crystal	space group	theory	result
Tl3Y2NpTe6	C2/m	r2SCAN+rVV10	sizes of spin moments (with spin-orbit coupling, Np) 3.70 μB
Ti2Pd3Pt	Cmmm	r²SCAN	sizes of spin moments (with spin-orbit coupling, Ti) 0.50 μB; net spin moment (with spin-orbit coupling) 1.23 μB per formula unit
Fe2WO6	Pbcn	r2SCAN+U	sizes of spin moments (with spin-orbit coupling, Fe) 3.94 μB
MnAu6Ge	I4/mmm	r²SCAN	sizes of spin moments (with spin-orbit coupling, Mn) 4.24 μB; net spin moment (with spin-orbit coupling) 4.18 μB per formula unit
UI3Br	Cmcm	r2SCAN+rVV10	sizes of spin moments (with spin-orbit coupling, U) 1.85 μB
CsNaCoI4	P21/m	r2SCAN+U+rVV10	sizes of spin moments (with spin-orbit coupling, Co) 2.57 μB
Mg2CoSn2	P21/m	r²SCAN	sizes of spin moments (with spin-orbit coupling, Co) 0.31 μB
NaSrPu2Te4	P2/m	r2SCAN+rVV10	sizes of spin moments (with spin-orbit coupling, Pu) 5.06 μB; net spin moment (with spin-orbit coupling) 10.70 μB per formula unit